First-principles data

ordered PbZr0.5Ti0.5O3 (Pmm2, #25) | GGA-PBEsol (remark: doubtful) | conduction-band effective mass: 1.00 mₑ
ordered YSc0.5In0.5N2 (R3m, #160), under biaxial strain of -3.6% in the (0001) plane, other dimensions fixed | GGA-PBE | conduction-band effective mass: 0.35 mₑ
Mo1 O6 Te1 (P4/mbm, #127), 10 GPa | r²SCAN (remark: doubtful) | conduction-band effective mass: 0.19 mₑ
Hf1 Mo1 O5 (Pmn21, #31), +2.4% uniaxial deformation along [010] | GGA-PBE | conduction-band effective mass: 1.22 mₑ
F3 La4 N3 (P2/m, #10) | r²SCAN | conduction-band effective mass: 0.66 mₑ
HfWO5 (Pmc21) | GGA-PBEsol (remark: doubtful) | conduction-band effective mass: 0.94 mₑ
Fe1 H6 Mg1 Pb1 (F-43m, #216), 4 GPa | GGA-PBEsol | conduction-band effective mass: 0.74 mₑ
CsRbClI (P4mm), -3.6% biaxial strain in the (001) plane | DFT-LDA | conduction-band effective mass: 0.37 mₑ
Al2 Hf1 O6 Pb1 (Imm2, #44) | RPBE | conduction-band effective mass: 1.16 mₑ
ordered SnSe0.5Te0.5 (Pmn21, #31) | r²SCAN+rVV10 | conduction-band effective mass: 0.21 mₑ
Ag1 Au3 O2 (R-3m, #166), under biaxial strain of +1.5% in the (0001) plane, other dimensions fixed | TPSS | conduction-band effective mass: 0.83 mₑ
In2AlP2As (P3m1) | GGA-PBE | conduction-band effective mass: 0.06 mₑ
nitratine (NaNO3) (R-3c), at 8 GPa | PBEsol+D3(BJ) (remark: doubtful) | conduction-band effective mass: 2.74 mₑ
MgZnSSe (P3m1) | GGA-PBE | conduction-band effective mass: 0.18 mₑ
cubic perovskite CsSnBr3 | LDA (VWN) | conduction-band effective mass: 0.10 mₑ
Mg1 O6 Sr1 Ti2 (Fm-3m, #225) | GGA-PBEsol | conduction-band effective mass: 0.55 mₑ
Cd2 Hg1 S3 (P3m1, #156), (0001) plane strained biaxially by +1% | GGA-PBE | conduction-band effective mass: 0.05 mₑ
Cd1 P2 (I4122, #98), shear strain of +4.5% between the [110] and [001] directions | GGA-PBE | conduction-band effective mass: 0.31 mₑ
ordered MoS0.25Se1.75 (Pm, #6), +1% uniaxial deformation along [100] | r²SCAN+D3(BJ) | conduction-band effective mass: 0.75 mₑ
alpha-BiB3O6 (C2) | GGA-PBE | conduction-band effective mass: 0.96 mₑ
Al5 As5 Ga2 P2 (R3m, #160), -4.5% strain along [1-100], no Poisson relaxation | GGA-PBE | conduction-band effective mass: 0.38 mₑ
ordered W0.75Mo0.25S2 (P-6m2, #187), (0001) plane strained biaxially by -1.2% | PBE+D3(BJ) | conduction-band effective mass: 0.51 mₑ
ordered Hf0.75Zr0.25O2 (C2/m, #12), under biaxial strain of -3% in the (001) plane, other dimensions fixed | GGA-PBE | conduction-band effective mass: 0.66 mₑ
ordered MgGa0.5Al1.5O4 (C2/m, #12) | DFT-LDA | conduction-band effective mass: 0.33 mₑ